- reaction Mo(PhEt)* → Mo* + PhEt* on Mo(110) precovered with 8.0 O per nm², 1.12 nm² cell, PhEt: ethylbenzene: harmonic transition-state theory on r²SCAN+rVV10//rev-vdW-DF2 (remark: the same calculation in rev-vdW-DF2 missed its lab check on clean surfaces' barriers; only an estimate, as no saddle converged) log10 of the forward rate coefficient in s⁻¹ at 200 °C -9.4, log10 of the forward rate coefficient in s⁻¹ at 300 °C -5.3, log10 of the forward rate coefficient in s⁻¹ at 400 °C -2.4
- M-phase (P21/c) HfO₂ (010) film with 6 layers of metal ions and vacuum on both sides, with 4 H2O taken up on each face per 26 Å² cell: r²SCAN on r²SCAN+rVV10 geometries (remark: not checked against measurements) ΔE vs. bulk m-phase (P21/c) and free H₂O at 0 K -278.0 meV per cation
- clean W(110), (diisopropylamino)silane adsorbed on a full inhibitor layer of aniline (bound by aniline → C6H6N* + ½ H2; 2.0 per nm²), less one molecule per cell,, 1.48 nm² cell: optB88-vdW//r²SCAN+rVV10 (remark: not checked against measurements) molecular adsorption energy, E(surface + molecule) − E(surface) − E(molecule) -3.12 eV
- O-covered diamond(100) at 23.7 O atoms/nm², starting from the clean (2×1) symmetric-dimer surface, removal of one surface atom as CO2(g), 1.01 nm² cell: HSE06//r²SCAN+rVV10 (remark: not checked against measurements; a rebuilt layer, which a real surface needn't reach; an upper bound; r2SCAN+rVV10's magnetism here may be an artefact) ΔE_removal at the most favorable site found, with any ligands drawn from the surface 0.82 eV